Calculated properties

gas-phase ion-pair formation e⁻ + PtMe2(PMe3) → PtMe2⁻ + PMe3⁺ + e⁻
functional: PBE0-D3(BJ)//ωB97X-D3(BJ)
remark: not checked against measurements
0 K thermochemical threshold energy: 8.55 eV

ionizing collision of an electron with a free FeCl2(CO)2 molecule producing FeCl(CO)2 + Cl⁺ + 2e
functional: CCSD(T)//ωB97X-D3(BJ)
remark: not checked against measurements; a ground state's spin is unsure
0 K thermochemical threshold energy: 16.40 eV

gas-phase dissociative electron attachment e⁻ + MgCp(OtBu) → Mg(OtBu)⁻ + Cp
functional: B2GP-PLYP-D3(BJ)//ωB97X-D3(BJ)
remark: not checked against measurements
0 K thermochemical threshold energy: 2.38 eV

the gas-phase ion-pair formation e⁻ + VH(vinyl)3 → V(vinyl)3⁺ (rearranged) + H⁻ + e⁻
functional: ωB97M-V//ωB97X-D3(BJ)
remark: not checked against measurements
0 K thermochemical threshold energy: 7.71 eV

gas-phase dissociative ionization e⁻ + Zr(NHtBu)(OMe)3 → Zr(OMe)3⁺ + NHtBu + 2 e⁻
functional: r²SCAN-D4//ωB97X-D3(BJ)
remark: not checked against measurements
0 K thermochemical threshold energy: 9.63 eV

the gas-phase dissociative electron attachment e⁻ + Mn(CF3)(CO)5 → Mn(CO)5 + CF3⁻
functional: r²SCAN-D4//ωB97X-D3(BJ)
remark: not checked against measurements
0 K thermochemical threshold energy: 0.71 eV

gas-phase dissociative ionization e⁻ + Cu(nacnac)(C2H4) → Cu(nacnac) + C2H4⁺ + 2 e⁻, nacnac: N,N'-dimethyl-2,4-pentanediiminato
functional: r²SCAN-D4//ωB97X-D3(BJ)
remark: not checked against measurements
0 K thermochemical threshold energy: 11.87 eV

gas-phase ion-pair formation e⁻ + LaCp2(SH) → LaCp2⁺ + SH⁻ + e⁻
functional: r²SCAN-D4//ωB97X-D3(BJ)
remark: not checked against measurements
0 K thermochemical threshold energy: 6.42 eV

gas-phase electron-impact dissociative ionization of NbCl5·THF to NbCl5⁺ + neutral THF, with 2 electrons outgoing, thf: tetrahydrofuran
functional: r²SCAN-D4//ωB97X-D3(BJ)
remark: not checked against measurements
0 K thermochemical threshold energy: 10.95 eV

the gas-phase dissociative electron attachment e⁻ + W(CO)4(PMe3) → W(CO)3(PMe3)⁻ + CO
functional: PBE0-D3(BJ)//ωB97X-D3(BJ)
remark: not checked against measurements
0 K thermochemical threshold energy: 0.77 eV

gas-phase ion-pair formation e⁻ + CrO2(OiPr)2 → CrO2(OiPr)⁻ + OiPr⁺ (rearranged) + e⁻
functional: PBE0-D3(BJ)//ωB97X-D3(BJ)
remark: not checked against measurements; the double hybrid and the other functionals disagree
0 K thermochemical threshold energy: 6.05 eV

gas-phase dissociative electron attachment e⁻ + PMe2(tBu) → PMe2⁻ + tBu
functional: ωB97M-V//ωB97X-D3(BJ)
remark: not checked against measurements
0 K thermochemical threshold energy: 2.22 eV

gas-phase dissociative electron attachment e⁻ + S(OtBu)2 → S(OtBu) + OtBu⁻
functional: r²SCAN-D4//ωB97X-D3(BJ)
remark: not checked against measurements
0 K thermochemical threshold energy: 0.87 eV

gas-phase dissociative ionization of the NbCl5–pyridine complex to the pyridine radical cation, neutral NbCl5 and 2 electrons, py: pyridine
functional: PBE0-D3(BJ)//ωB97X-D3(BJ)
remark: not checked against measurements
0 K thermochemical threshold energy: 10.06 eV

gas-phase dissociative electron attachment e⁻ + InCp3 → InCp2 + Cp⁻
functional: ωB97M-V//ωB97X-D3(BJ)
remark: not checked against measurements
0 K thermochemical threshold energy: 0.32 eV

gas-phase dissociative ionization e⁻ + CrO2(OEt)2 → CrO2(OEt) + OEt⁺ (rearranged) + 2 e⁻
functional: B2GP-PLYP-D3(BJ)//ωB97X-D3(BJ)
remark: not checked against measurements; the double hybrid and the other functionals disagree; spin-contaminated
0 K thermochemical threshold energy: 12.11 eV